Computed values

Compound & Symmetry & Case & Theory & Remark & Result \\
\hline
a regular Si-O bond near the interface of orthorhombic Hf0.5Zr0.5O2(100) on amorphous SiO2 & - & 0.6 Å into the amorphous SiO2 from interface 1, total charge 0, reaction: among the atoms of Si-O + NH3, a step that breaks Hf-O, Hf-O and N-H and forms Hf-O and O-H & HISS & one path at one site in one model; a more direct path may be much lower; not checked against measurements & ETS − E(site⁰) − E(NH3, gas) 1.30 eV \\
H-covered Ru(0001) (θ = 1 ML, fcc sites) & - & C atom (in C16H40N4Ta, which has no bond to the surface; bonded to 3 H and C; one of 9 alike) of reacted Ta(NtBu)(NEt2)3 (turned into C16H40N4Ta (with H from the slab, with no bond to the surface)), 0.63 nm⁻² coverage & r²SCAN on r²SCAN+rVV10 geometries & other products may be lower & ground-state Bader charge of C 0.05 e; highest minus lowest initial-state C 1s core-level shift (CLS) among like atoms 0.72 eV \\
gas-phase dissociation La(NMe2)2(OH)⁻ → La(NMe2)(OH) + NMe2⁻ & - & - & ωB97M-V//ωB97X-D3(BJ) & not checked against measurements & dissociation energy D_0 3.19 eV \\
4H-silicon carbide & - & nitrogen interstitial adjacent to a titanium substitutional on silicon, 4H polytype, charge 0, spin 1/2, on the quasi-cubic site of Si, about Cs symmetry, nucleus: Si with 4 C at 1.85 to 1.89 Å, 2.65 Å from the atom with the most spin, mean of 2 alike & r²SCAN on HSE06 geometries & the isotropic part lacks core polarization & Si-29 contact hyperfine constant -98.1 MHz; axial component b of the ²⁹Si hyperfine tensor (A∥ = a + 2b) -13.9 MHz \\
H-terminated Si(111) with 5.2 H per nm² replaced by Cl & - & one impact of a neutral 25 eV Ar atom, vertical incidence, aimed 0.1 Å from the highest Si, line passing 0.10 Å from an H at z = +1.5 Å and 0.10 Å from an Si at z = 0 (z up from the top), slab 0 K, depth below the host's top atom, negative above & r²SCAN molecular dynamics & one trajectory, not a mean & slab kinetic energy at 349.8 fs 1.86 eV \\
amorphous Si3N4 slab bearing 4.3 NH2 and 4.3 NH per square nanometer of surface & - & etch step (*N)2(*NH)SiF + HF(g) → (*N)(*NH)SiF2 + *NH (HF breaking the Si-N back bond (to *N)), reacting Si: initial d(Si-F) = 1.61 Å, d(Si-N) = 1.70, 1.78, 1.82 Å, 1.78 Å bond broken, 1.16 nm² supercell & transition-state theory on HSE06-D3(BJ)//r²SCAN+rVV10 & r2SCAN+rVV10 missed its lab check on barriers; a higher saddle may lie on the way; its edge-sharing tetrahedra may be unusually reactive; one patch of a glass that a learned potential made; one site of one small amorphous model; the surface is metastable, as it has a lower form & log10 of the rate of passage through the TS in s⁻¹ per free site from the gas-phase reactant at 1 Torr and 250 °C -5.7; log10 of the rate of passage through the TS in s⁻¹ per free site from the gas-phase reactant at 1 Torr and 600 °C -2.6 \\
Al1 Lu2 Ni2 & Immm & (001)-oriented single crystal, current direction [100], completely diffuse boundary scattering at the surfaces & r²SCAN + a Boltzmann size-effect model & not checked against measurements; its bulk resistivity comes from a calculation that missed its lab check & resistivity of a 5 nm wide square wire at 295 K 19.3 uOhm cm; resistivity of a 10 nm wide square wire at 295 K 14.9 uOhm cm; resistivity of a 20 nm wide square wire at 295 K 12.6 uOhm cm \\
alpha-Al2O3 & R-3c & Hf on Al's site next to Hf on Al's site, charge 0, spin 1, about Ci symmetry, nucleus: Al with 6 O at 1.84 to 1.99 Å, 3.27 Å from the atom with the most spin, mean of 2 alike & r²SCAN on HSE06 geometries & the ground state is unsure; the isotropic part lacks core polarization & ²⁷Al Fermi contact coupling A_iso 13.0 MHz; b(²⁷Al) = (A∥ − A_iso)/2 0.47 MHz \\
amorphous indium-gallium oxide (1:5 In:Ga) & - & O atom (of a hydroxyl; neighbours Ga at 1.90 Å (which has 4 O), In at 2.27 Å (6 O), In at 2.35 Å (6 O); H at 0.972 Å; 0.97 Å from the defect) at interstitial H (charge +1; as a hydroxyl; nearest metals Ga at 2.3 Å, In at 2.6 Å, Ga at 2.7 Å, In at 2.9 Å and In at 2.9 Å) & r2SCAN & such values missed their lab check; a learned potential made the glass & oxygen-17 quadrupolar coupling C_Q -6.57 MHz; EFG asymmetry parameter η 0.86 \\
intermediate species in the gas-phase formation of W(SiHClF)F5 from WF6 and SiHCl via insertion & - & singlet, containing both reactant and product bonds, off the reaction pathway & r²SCAN-D4//ωB97X-D3(BJ) & not checked against measurements & 298 K enthalpy referenced to the isolated reactants -56.6 kJ/mol \\
cubic boron arsenide & F-43m & zinc interstitial, ground-state configuration along the migration path & HSE06 & not checked against measurements & triply degenerate eigenvalue of the elastic dipole tensor (q = +2, EF = Ev, > 0 for dilatation of the crystal) 14.8 eV \\
titanium nitride & Fm-3m & randomly distributed F_N substitutional defects, c = 2.9/100 per lattice site, or 6% relative to N sites only, static ions, directional average & r²SCAN + Kubo-Greenwood on PBEsol geometries & - & residual electrical resistivity 34.3 uOhm cm; ratio of residual resistivity ρ0 to defect content 12 μΩ cm per % of sites \\
ordered GeSe0.75S0.25 & P-1 & bismuth substitutional on sulfur, ordered compound, μi set to the pure elements & HSE06 & not checked against measurements & formation energy with the Fermi level at midgap 1.78 eV; energetically most favorable charge state, Fermi level halfway between VBM and CBM -1 e; formation energy in the +1 charge state with the Fermi level at the valence band maximum 1.84 eV; formation energy in the 0 charge state with the Fermi level at the valence band maximum 2.04 eV; formation energy in the -1 charge state with the Fermi level at the valence band maximum 2.52 eV \\
GaN(0001) surface with 3/4 of the topmost Ga atoms terminated by NH2 and the remaining 1/4 by NH3 & - & F atom (in C5HF6O2, which has no bond to the surface; bonded to C; one of 6 alike) of reacted hexafluoroacetylacetone (enol) (split into C5HF6O2 (with no bond to the surface) and H (on N)), 0.95 nm⁻² coverage & HSE06 ΔSCF on r²SCAN+rVV10 geometries & its lab check passed, but had no case like this; the slab has an unscreened polarization field; the slab's own field lowers the top's lines by roughly 0.2 eV against the substrate's; other products may be lower & F 1s BE (vs. E_vac of the adsorbate-free surface, one-point calibration to experiment) 692.13 eV \\
In-Ga-Zn oxide (amorphous, 5:1:3 metal atomic ratio) & - & O atom (bonded to 3 In and 1 Zn at 2.11 to 2.30 Å), no defects, quench #5 & r2SCAN & such values missed their lab check; a learned potential made the glass & oxygen-17 quadrupolar coupling C_Q 3.32 MHz; EFG asymmetry parameter η 0.56 \\
cristobalite-like germanium diselenide & I-42d & niobium substitutional on germanium & r²SCAN+rVV10 & - & Bader charge on Nb for defect charge state q = +1 1.71 e; Bader charge on Nb for defect charge state q = 0 1.59 e; Bader charge on Nb for defect charge state q = -2 1.59 e \\